First-principles data

A substitutional As impurity at the N site in monoclinic Al7BN8 in Cm (ordered alloy, Wyckoff position 2a, neighbors: 1 B + 3 Al, mean distance 1.83 Å) was studied in DD-RSH-CAM (remark: this charge state isn't settled), where its distance from the As atom to its nearest neighbour, B (charge -2) equals 2.02 Å and its displacement of the As atom from the lattice site (charge -2) equals 0.05 Å.